{"compound": "clean (100)-oriented TiN surface", "system": "reaction Hf(MeCp)2Me2 → Hf(MeCp)Me2* + MeCp* (Hf(MeCp)2Me2 = dimethylbis(methylcyclopentadienyl)hafnium), cell footprint 1.78 nm²", "method": "r²SCAN+rVV10", "remark": "not checked against measurements", "ΔE, separated reactants → adsorbed products [eV]": -0.93}
{"compound": "bare Cu(110) slab", "system": "bis(ethylcyclopentadienyl)ruthenium adsorbed, cell footprint 1.08 nm²", "method": "rev-vdW-DF2//r²SCAN+rVV10", "remark": "this method missed its lab check on desorption; crowded by its periodic images", "energy of molecular adsorption, with negative values meaning bound [eV]": -0.94}
{"compound": "hydroxylated (0001) face of hexagonal wurtzite ZnO with OH in bridging positions at 5.6 groups per nm²", "system": "reaction MoO2Cl2 → MoO2Cl* + Cl* at a full inhibitor layer of (dimethylamino)trimethylsilane (bound by SiMe3(NMe2) + H* → SiC3H9* + C2H7N; 2.8 per nm²), cell footprint 1.44 nm²", "method": "rev-vdW-DF2//r²SCAN+rVV10", "remark": "not checked against measurements; a product has no bond to the surface, and might desorb; a surface atom is drawn up, over an unknown barrier; the polar slab has an unscreened field", "ΔE, separated reactants → adsorbed products [eV]": -0.50}
{"compound": "a-HfO₂ (6.7 OH/nm²)", "system": "Hf(NO3)4 adsorbed on a full inhibitor layer of (dimethylamino)trimethylsilane (bound by SiMe3(NMe2) + H* → SiC3H9* + C2H7N; 2.5 per nm²), 1.19 nm² slab cell, gas phase at 10 Pa", "method": "transition-state theory on rev-vdW-DF2//r²SCAN+rVV10", "remark": "not checked against measurements; it binds more strongly between the inhibitors; one patch of a glass that a learned potential made; rates may be too high at low temperature; with estimated vibrations", "log10 θeq of the intact molecule at 250 °C, neglecting reactions": -9.3}
{"compound": "Si(100)-(2×1), with one NH2 and one H on each dimer, and every NH2 on the same side of the row", "system": "reaction Si-H* + HfCp(NMe2)3 → Si-Hf(C5H5)(NMe2)2* + HNMe2 (HfCp(NMe2)3 = (cyclopentadienyl)tris(dimethylamido)hafnium), 1.18 nm² cell", "method": "optB88-vdW//r²SCAN+rVV10", "remark": "not checked against measurements", "ΔE, separated reactants → adsorbed products [eV]": -0.24, "ΔE, separated reactants → separated products [eV]": 0.05, "by-product desorption energy [eV]": 0.29}
{"compound": "disordered RuO2 layer on Ru(0001), with 3.8 OH per nm² (a model of ruthenium's native oxide)", "system": "reaction [C4H9S]* + HfCl4 → Cl* + [C4H9S]HfCl3 at a full inhibitor layer of butanethiol (bound by BuSH + OH* → C4H9S* + H2O; 3.8 per nm²), less one molecule per cell,, 1.57 nm² cell, gas at 10 Pa", "method": "transition-state theory on optB88-vdW//r²SCAN+rVV10", "remark": "not checked against measurements; from a constrained structure, not a true saddle; its electronic state is in doubt; one patch of a glass that a learned potential made; the reference layer relaxed to a lower form; the separated products may be too high; with estimated vibrations", "log10 of the net turnover frequency in s⁻¹ at 150 °C, neglecting competing reactions": -16.4, "log10 of the net turnover frequency in s⁻¹ at 250 °C, neglecting competing reactions": -9.7, "log10 of the net turnover frequency in s⁻¹ at 350 °C, neglecting competing reactions": -6.9}
{"compound": "Si(110), with one H on each top Si atom versus amorphous SiO2 with 4.1 OH per nm²", "system": "initial uptake of tricarbonyl(trimethylenemethane)ruthenium with no inhibitor, precursor at 10 Pa", "method": "transition-state theory on rev-vdW-DF2//r²SCAN+rVV10 (no better than guessing on published processes)", "remark": "this method missed its lab check on sticking probabilities; first steps on ideal surfaces, not a film's selectivity; one patch of a glass that a learned potential made; the limits are for a further step that takes 1 s or no time; the reference surface relaxed to a lower form; the slab has a lower form; this approach missed its lab check on selectivity", "lower bound of the common logarithm of the ratio of the uptake rate on H-terminated Si(110) to that on SiO₂ at 150 °C": -11.5, "lower bound of the common logarithm of the ratio of the uptake rate on H-terminated Si(110) to that on SiO₂ at 250 °C": -10.2, "lower bound of the common logarithm of the ratio of the uptake rate on H-terminated Si(110) to that on SiO₂ at 350 °C": -8.3, "log10 uptake-rate ratio Si(110)-H / SiO₂, upper limit, at 150 °C": -10.1, "log10 uptake-rate ratio Si(110)-H / SiO₂, upper limit, at 250 °C": -5.6, "log10 uptake-rate ratio Si(110)-H / SiO₂, upper limit, at 350 °C": -2.4}
{"compound": "amorphous Si₃N₄ surface with 4.3 NH₂ nm⁻² and 4.3 NH nm⁻²", "system": "bis(1-dimethylamino-2-propoxo)nickel adsorbed, cell footprint 2.33 nm²", "method": "transition-state theory on ωB97M-V//r²SCAN+rVV10", "remark": "not checked against measurements; a lower, reacted state exists; one patch of a glass that a learned potential made; the slab has a lower form", "activation energy for molecular desorption from the Arrhenius equation at 250 °C [eV]": 1.20, "base-10 logarithm of the rate constant for desorption of the intact molecule in s⁻¹ at 150 °C": 4.4, "base-10 logarithm of the rate constant for desorption of the intact molecule in s⁻¹ at 250 °C": 7.1, "base-10 logarithm of the rate constant for desorption of the intact molecule in s⁻¹ at 350 °C": 9.0, "base-10 logarithm of the rate constant for desorption of the intact molecule in s⁻¹ at 450 °C": 10.3}
{"compound": "hydroxylated rutile SnO2(110), with 4.7 terminal OH and 4.7 bridging OH per nm²", "system": "reaction O-H* + HfCl4 → O-HfCl3* + HCl at a full inhibitor layer of (dimethylamino)trimethylsilane (bound by SiMe3(NMe2) + H* → SiC3H9* + C2H7N; 2.3 per nm²), less one molecule per cell,, 1.29 nm² cell", "method": "r²SCAN+rVV10", "remark": "an unconfirmed saddle; sensitive to the slab's thickness", "TS bond length of the reacting H–Cl pair [Å]": 1.71, "TS bond length of the reacting Hf–O pair [Å]": 2.02, "TS bond length of the reacting O–H pair [Å]": 1.07, "TS bond length of the reacting Hf–Cl pair [Å]": 3.26}
{"compound": "bare Ir(111)", "system": "MoCl5 adsorbed on a full inhibitor layer of aniline (bound by aniline → aniline*; 1.3 per nm²), less one molecule per cell,, 1.59 nm² cell", "method": "r²SCAN+rVV10", "minimum Cl(molecule)–Ir(surface) distance [Å]": 2.41, "minimum Mo(molecule)–Ir(surface) distance [Å]": 2.51, "vertical distance of the precursor's Mo above the undisturbed layer's highest heavy atom [Å]": 0.0, "Bader charge of the adsorbate [e]": -0.78}
{"compound": "amorphous WO₃ with an OH density of 4.1 nm⁻², as a model of native W oxide", "system": "MoO2Cl2 adsorbed on a full inhibitor layer of butylphosphonic acid (bound by BuPO3H2 + OH* → PC4H10O3* + H2O; 1.4 per nm²), less one molecule per cell,, 1.46 nm² slab cell, gas phase at 10 Pa", "method": "transition-state theory on ωB97M-V//r²SCAN+rVV10", "remark": "not checked against measurements; one patch of a glass that a learned potential made; with estimated vibrations", "log10 θeq of the intact molecule at 400 °C, neglecting reactions": -8.5}
{"compound": "Ge(100)-(2×1) with two H per dimer, one on each dimer atom", "system": "reaction Ge-H* + B2H6 → Ge-B2H5* + H2, 1.28 nm² slab cell, gas phase at 10 Pa", "method": "transition-state theory on r²SCAN+rVV10", "remark": "not checked against measurements; other bonds change too", "log10 A (s⁻¹) for desorption of the gaseous product at 250 °C": 12.0, "250 °C desorption rate constant of the gaseous product, as log10(k/s⁻¹)": 12.4}
{"compound": "a-SiO₂ (4.1 OH/nm²)", "system": "reaction O-H* + Ni(dmap)2 → O-Ni(dmap)* + Hdmap (Ni(dmap)2 = bis(1-dimethylamino-2-propoxo)nickel) at a full inhibitor layer of (dimethylamino)trimethylsilane (bound by SiMe3(NMe2) + H* → SiC3H9* + C2H7N; 2.8 per nm²), less one molecule per cell,, 1.45 nm² slab cell, gas phase at 10 Pa", "method": "transition-state theory on optB88-vdW//r²SCAN+rVV10", "remark": "not checked against measurements; its electronic state is in doubt; no saddle was found; one patch of a glass that a learned potential made; the products lie above the transition state; the slab has a lower form; with estimated vibrations", "log10 of the net turnover frequency in s⁻¹ at 150 °C, neglecting competing reactions": -1.1, "log10 of the net turnover frequency in s⁻¹ at 250 °C, neglecting competing reactions": 0.2, "log10 of the net turnover frequency in s⁻¹ at 350 °C, neglecting competing reactions": 1.0}
{"compound": "bare cubic TaN(100), distorted", "system": "reaction [C2H3O2]* + Ta(NMe2)5 → NMe2* + [C2H3O2]Ta(NMe2)4* (Ta(NMe2)5 = pentakis(dimethylamido)tantalum) at a full inhibitor layer of acetic acid (bound by AcOH → C2H3O2* + ½ H2; 5.2 per nm²), 1.54 nm² cell, gas at 10 Pa", "method": "transition-state theory on r²SCAN+rVV10", "remark": "not checked against measurements; a structure isn't fully relaxed; from a constrained structure, not a true saddle; its electronic state is in doubt; the ideal slab's distortion is peculiar to this cell; with estimated vibrations", "Arrhenius activation energy referenced to the adsorbed state at 250 °C [eV]": 4.00, "log10(A / s⁻¹) for the reaction from the adsorbed state at 250 °C": 10.2, "log10(k/s⁻¹) from the adsorbed state at 250 °C": -28.3}
{"compound": "bare Mo(110) slab", "system": "reaction MoO2Br2 → MoOBr2* + O* at a full inhibitor layer of butanethiol (bound by BuSH → C4H9S* + ½ H2; 5.9 per nm²), 1.54 nm² slab cell, gas phase at 10 Pa", "method": "transition-state theory on r²SCAN+rVV10", "remark": "not checked against measurements; from a constrained structure, not a true saddle; the adsorbed precursor is ionized, so this holds only at about one per cell; the inhibitors move aside, over an unknown barrier; the top may be a constrained point on the way into the layer; with estimated vibrations", "log10(A / s⁻¹) for the reaction from the adsorbed state at 400 °C": 12.4, "log10(k/s⁻¹) from the adsorbed state at 400 °C": -4.9}
{"compound": "a-Al₂O₃ (7.2 OH/nm²)", "system": "reaction O-H* + WOCl4 → O-WOCl3* + HCl at a full inhibitor layer of aniline (bound by aniline + OH* → C6H6N* + H2O; 4.5 per nm²), less one molecule per cell,, cell footprint 1.11 nm²", "method": "HSE06-D3(BJ)//r²SCAN+rVV10", "remark": "not checked against measurements; from a constrained structure, not a true saddle; its electronic state is in doubt; one patch of a glass that a learned potential made; the slab has a lower form; the true top may be higher", "reaction barrier from the adsorbed state [eV]": 2.01}
{"compound": "bare NiSi(010), in the setting Pnma, whose b is the shortest axis", "system": "reaction Ru(EtCp)2 → Ru(EtCp)* + EtCp* (Ru(EtCp)2 = bis(ethylcyclopentadienyl)ruthenium) at a full inhibitor layer of aniline (bound by aniline → C6H6N* + H*; 2.7 per nm²), less one molecule per cell,, 1.13 nm² cell, gas at 10 Pa", "method": "transition-state theory on r²SCAN+rVV10", "remark": "not checked against measurements; crowded by its periodic images; from a constrained structure, not a true saddle; the slab has a lower form; with estimated vibrations", "Arrhenius activation energy referenced to the adsorbed state at 250 °C [eV]": 1.03, "log10(A / s⁻¹) for the reaction from the adsorbed state at 250 °C": 13.0, "log10(k/s⁻¹) from the adsorbed state at 250 °C": 3.1}
{"compound": "bare W(110) slab", "system": "(cyclopentadienyl)tris(dimethylamido)hafnium adsorbed on a full inhibitor layer of aniline (bound by aniline → C6H6N* + ½ H2; 2.7 per nm²), cell footprint 1.48 nm²", "method": "transition-state theory on rev-vdW-DF2//r²SCAN+rVV10", "remark": "not checked against measurements; with estimated vibrations", "activation energy for molecular desorption from the Arrhenius equation at 250 °C [eV]": 0.71, "base-10 logarithm of the rate constant for desorption of the intact molecule in s⁻¹ at 150 °C": 10.6, "base-10 logarithm of the rate constant for desorption of the intact molecule in s⁻¹ at 250 °C": 12.3}
{"compound": "(0001)-oriented Ru with a (2×2) superstructure of hcp-bound O (one O per four surface Ru atoms)", "system": "reaction MoO2Cl2 → MoO2Cl* + Cl* at a full inhibitor layer of aniline (bound by aniline → C6H6N* + ½ H2; 4.0 per nm²), cell footprint 1.76 nm²", "method": "optB88-vdW//r²SCAN+rVV10", "remark": "not checked against measurements; the inhibitors move aside, over an unknown barrier", "ΔE, separated reactants → adsorbed products [eV]": 0.24}
{"compound": "native oxide of Co metal (wurtzite CoO(0001) model, 5.7 bridging OH groups per nm²)", "system": "reaction O-H* + Ru(tmm)(CO)3 → O-Ru(CO)3(tmm·H)* (Ru(tmm)(CO)3 = tricarbonyl(trimethylenemethane)ruthenium) at a full inhibitor layer of butylphosphonic acid (bound by BuPO3H2 → PC4H10O3* + H*; 2.8 per nm²), less one molecule per cell,, cell footprint 1.40 nm²", "method": "optB88-vdW//r²SCAN+rVV10", "remark": "not checked against measurements; the reference layer relaxed to a lower form; this method nearly closes the oxide's gap", "ETS relative to the separated reactants [eV]": 0.30, "reaction barrier from the adsorbed state [eV]": 1.50, "inhibitor-induced shift in transition-state energy (inhibited minus uninhibited surface, each at its best site) [eV]": 0.13, "ΔE, separated reactants → adsorbed products [eV]": -0.80}
{"compound": "bare Co(0001)", "system": "reaction CoCp2 → Co(C5H5)* + C5H5* (CoCp2 = bis(cyclopentadienyl)cobalt) at a full inhibitor layer of acetic acid (bound by AcOH → C2H3O2* + ½ H2; 6.8 per nm²), less one molecule per cell,, 1.47 nm² cell, gas at 10 Pa", "method": "transition-state theory on r²SCAN+rVV10", "remark": "not checked against measurements; a structure isn't fully relaxed; from a constrained structure, not a true saddle; its electronic state is in doubt; the final products' energy is unknown; the inhibitors move aside, over an unknown barrier; with estimated vibrations", "log10 of the net turnover frequency in s⁻¹ at 150 °C, neglecting competing reactions": -42.9, "log10 of the net turnover frequency in s⁻¹ at 250 °C, neglecting competing reactions": -35.0, "log10 of the net turnover frequency in s⁻¹ at 350 °C, neglecting competing reactions": -29.5}
{"compound": "a-MoO₃ surface (4.1 OH nm⁻²) representing the native oxide of molybdenum", "system": "reaction C4H9S* + H2 → BuSH + H* at a full inhibitor layer of butanethiol (bound by BuSH + OH* → C4H9S* + H2O; 4.1 per nm²), cell footprint 1.46 nm²", "method": "r²SCAN+rVV10", "remark": "this method missed its lab check on layers' densities and losses; a lower path may exist; one patch of a glass that a learned potential made", "reaction barrier from the adsorbed state [eV]": 1.37, "ETS relative to the separated reactants [eV]": 1.30}
{"compound": "bare Pt(111)", "system": "reaction Ru(cymene)(chd) → Ru(chd)* + cymene* (Ru(cymene)(chd) = (1,3-cyclohexadiene)(p-cymene)ruthenium), 1.07 nm² cell", "method": "optB88-vdW//r²SCAN+rVV10", "remark": "not checked against measurements; its electronic state is in doubt", "ΔE, separated reactants → adsorbed products [eV]": -2.96}
{"compound": "2×1 reconstruction of the Si₀.₅Ge₀.₅ (100) surface terminated with one hydrogen per dimerized atom", "system": "reaction Ge-H* + Si3H8 → Ge-SiH(SiH3)2* + H2, cell footprint 1.22 nm²", "method": "ωB97M-V//r²SCAN+rVV10", "remark": "not checked against measurements; one random arrangement of the alloy", "ΔE, separated reactants → adsorbed products [eV]": -0.72, "ΔE, separated reactants → separated products [eV]": -0.62, "by-product desorption energy [eV]": 0.10}
{"compound": "hydroxylated monoclinic ZrO2(-111), with 4.5 bridging OH per nm², carrying the product of Mo(PhEt)2 → Mo(PhEt)* + PhEt", "system": "H2 adsorbed, cell footprint 1.33 nm²", "method": "transition-state theory on optB88-vdW//r²SCAN+rVV10", "remark": "not checked against measurements; the precursor's own reaction is doubtful", "activation energy for molecular desorption from the Arrhenius equation at 250 °C [eV]": 0.11, "base-10 logarithm of the rate constant for desorption of the intact molecule in s⁻¹ at 150 °C": 12.6, "base-10 logarithm of the rate constant for desorption of the intact molecule in s⁻¹ at 250 °C": 12.8, "base-10 logarithm of the rate constant for desorption of the intact molecule in s⁻¹ at 350 °C": 13.0, "base-10 logarithm of the rate constant for desorption of the intact molecule in s⁻¹ at 450 °C": 13.1}
{"compound": "Cu2O(100) with 5.6 bridging OH per nm² (a model of copper's native oxide), carrying the product of CoCp(CO)2 → C7H4CoO2* + H* (by C-H scission)", "system": "reaction Co(CO)2(C5H4)* + H2 → Co(CO)(C5H4)(H2)* + CO (with the co-reactant's H-H bond parted), cell footprint 1.43 nm²", "method": "optB88-vdW//r²SCAN+rVV10", "remark": "not checked against measurements; the precursor's own reaction is doubtful", "ΔE, separated reactants → adsorbed products [eV]": 0.83, "ΔE, separated reactants → separated products [eV]": 1.10, "reaction energy from the separated reactants to the separated products, with the surface annealed [eV]": 1.00, "by-product desorption energy [eV]": 0.27}